DFT results

- α-quartz SiO2 in P3221, B substitutional on Si paired with a N substitutional on O (B_Si–N_O), charge -1, spin 1/2, about C1 symmetry, nucleus: O with 1 B at 1.47 Å and 1 Si at 1.58 Å, 2.43 Å from the atom with the most spin: HSE06 isotropic ¹⁷O hyperfine coupling a -3.71 MHz, axial ¹⁷O hyperfine coupling b (A∥ = a + 2b) -4.20 MHz, quadrupole coupling eQVzz/h of ¹⁷O -5.99 MHz, field-gradient asymmetry η 0.20, net spin on the atom (in its Voronoi cell) 0.021 electrons, net s spin on the atom (in its PAW sphere) 0.001 electrons
- diamond-cubic Ge, Ti at a substitutional site (Ti_Ge), net spin 0 μB at charge 0 and 1 μB at charge -1: HSE06 mass-weighted displacement ΔQ between the charge states (0/-1) 1.09 amu^½ Å, largest displacement of an atom between the charge states (0/-1) 0.02 Å
- ring cleavage of cyclo[BBB]* to give BBB* on the (211) facet of Rh: rev-vdW-DF2 (remark: this method missed its lab check; the saddle has no imaginary mode on a rigid slab; the barrier may be too low, as DFT didn't follow the whole path) activation barrier from the adsorbed reactant 0.06 eV
- pristine Ru(0001), (tert-butylimido)tris(dimethylamido)tantalum adsorbed on a full inhibitor layer of (dimethylamino)trimethylsilane (bound by SiMe3(NMe2) → SiC5H14N* + ½ H2; 1.9 per nm²), less one molecule per cell,, 1.57 nm² cell, gas at 10 Pa: transition-state theory on rev-vdW-DF2//r²SCAN+rVV10 (remark: not checked against measurements; with estimated vibrations) log10 of the equilibrium fractional coverage by the intact molecule, ignoring reactions (250 °C) -1.9
- SiFI2 on Si-terminated hexagonal MoSi2(10-11): rev-vdW-DF2 (remark: an adsorbate has partly split) net Bader charge on the adsorbate -0.39 e, work function change on adsorption (one adsorbate per 1.07 nm²) 0.17 eV, highest harmonic wavenumber of the adsorbate 746 cm-1
- diffusion of the interstitial H along the Σ5 (310)[001] symmetric tilt grain boundary in CsCl-type NiAl: PBEsol (remark: not checked against measurements) migration barrier (along [001]) 0.24 eV, migration barrier (along [1-30]) 1.07 eV, migration barrier in the easiest direction minus the bulk's -0.32 eV, migration barrier in the easiest direction minus the bulk's, plus the segregation energy -1.07 eV
- reaction Pt(CH2CHCH2)2(g) + H2(g) → Pt(s) + 2 CH3CHCH2(g): ωB97M-V with measured sublimation enthalpies (remark: this method missed its lab check) reaction enthalpy at 298 K -2.32 eV
- non-crystalline In–Ga–Zn oxide with [In]:[Ga]:[Zn] = 3:1:2, Ga atom (bonded to 4 O; to 5 O without the defect; 2.81 Å from the defect) at interstitial H (charge +1; as a hydroxyl; nearest metals In at 2.6 Å, In at 2.6 Å, In at 2.7 Å, Ga at 2.8 Å and Ga at 2.9 Å): r²SCAN (remark: such values missed their lab check; a learned potential made the glass) quadrupole coupling C_Q of ⁷¹Ga 20.8 MHz, field-gradient asymmetry η 0.31